When SiTeH2 (Cm) is calculated with HSE06 hybrid DFT, the theoretical band gap Eg is 2.09 eV.